Computed values

Calculations on the gas-phase reaction Ir(EtCp)(CO)2 → Ir(CO)2 + EtCp with a collision-limit estimate on ωB97M-V//PBE0-D3(BJ) with Lindemann falloff (remark: not checked against measurements; spin-orbit coupling is treated only roughly) yield a log10 of an upper bound on the rate constant in s⁻¹ at 300 °C, in 100 Pa of N$_{2}$ of -15.1.